Simulation summary

r2SCAN+rVV10 predicts that a shorted Ni(001)/t-ZrO2(100) (P42/nmc)/Ni(001) capacitor (8 cation planes thick, clamped to the polar phase's lattice, pseudocubic indices, fourfold axis in the plane along the polar phase's long axis, fcc Ni strained to fit the film, abrupt single-domain model) (remark: not checked against measurements) has an energy difference ΔE with respect to the equivalent polar-film capacitor of 54 meV per formula unit and a part of the energy relative to the polar capacitor that comes from the two interfaces and the field of 0.20 J m⁻².
PBEsol with a finer k-mesh on r2SCAN+rVV10 geometries gives the Ir(110)/P21/c-HfO2(001)/Ir(110) heterostructure in short circuit (8 cation planes thick, clamped to the polar phase's lattice, twofold axis a along the polar phase's long axis, fcc Ir strained to fit the film, abrupt single-domain model) (remark: not checked against measurements) an energy difference ΔE with respect to the equivalent polar-film capacitor of -45 meV per formula unit.
PBEsol on r2SCAN+rVV10 geometries predicts that the Rh(110)/P21/c-ZrO2(001)/Rh(110) heterostructure in short circuit (8 cation planes thick, clamped to the polar phase's lattice, twofold axis a along the polar phase's long axis, fcc Rh strained to fit the film, abrupt single-domain model) (remark: not checked against measurements) has an energy difference ΔE with respect to the equivalent polar-film capacitor of -45 meV per formula unit and a part of the energy relative to the polar capacitor that comes from the two interfaces and the field of 0.00 J m⁻².